Computed values

## rock salt lanthanum antimonide, (001) surface plane, thickness t = 6.5 Å
DFT-PBE results
electron work function: 3.80 eV

## trigonal Hg$_{8}$S$_{5}$Se$_{3}$ in P3m1, no. 156, arsenic replacing sulfur (As$_{\mathrm{S}}$) (site 2 of 5), As doping level: 20%
RPBE results
computed gap between the highest occupied and lowest unoccupied levels: 0.000 eV